Calculated properties

With PBE0-D3(BJ), we obtain for gaseous AlMe2(tBu) a shortest Al-C distance, centre to ligand of 1.959 angstrom, a d_max(Al-C), center to ligand of 1.984 angstrom, an intrinsic atomic orbital charge on the central Al of 1.14 e and an atoms-in-molecules (AIM) charge of the central Al atom of 2.28 e.
With ωB97X-D3(BJ), we obtain for gaseous AlMe2(vinyl)⁺ (doublet, cation of: dimethyl(vinyl)aluminium) a center-to-ligand d_min(Al–C) of 1.915 angstrom, a maximum centre-to-ligand Al–C distance of 2.141 angstrom, a narrowest C–Al–C angle of 106 ° and a maximum bond angle θ(C-Al-C) of 145 °.
Calculations on gaseous AlCpCl2 (name: dichloro(cyclopentadienyl)aluminium) with ωB97X-D3(BJ) yield a center-to-ligand d_min(Al–C) of 2.196 angstrom, a maximum centre-to-ligand Al–C distance of 2.218 angstrom, an Al–Cl interatomic distance (central atom to ligand) of 2.117 angstrom, an angle subtended at Al by two Cl atoms of 105 °, a minimum Cl–Al–Cp angle of 127 ° and a Cl-Al-Cp angle (max.) of 128 °.
Calculations on gaseous AlMe(nPr) (name: methyl(propyl)aluminium) with ωB97X-D3(BJ) yield a center-to-ligand d_min(Al–C) of 1.971 angstrom, a maximum centre-to-ligand Al–C distance of 1.979 angstrom and an angle subtended at Al by two C atoms of 116 °.